Simulation summary

We ran mBJ on Ca3CdC4O12 (P-1, No. 2) (remark: doubtful) and found that its CBM effective mass is 2.22 m_0.